Calculated properties

Q: What does DFT (r2SCAN) give for an O atom (bonded to 1 In and 2 Ga; 3.13 Å from the defect) at an O vacancy holding two H (charge 0; as two H on metals; the missing O was bonded to 3 In and 1 Ga; nearest metals Ga at 1.9 Å, In at 2.3 Å, In at 2.4 Å, In at 2.8 Å and In at 3.6 Å) in amorphous InGaZnO4 of low density (5.53 g/cm³) (remark: such values missed their lab check; a learned potential made the glass; includes a lasting rearrangement of the glass)?
A: The electric quadrupole coupling constant C_Q of the O-17 nucleus is 4.21 MHz and the EFG asymmetry parameter η is 0.69.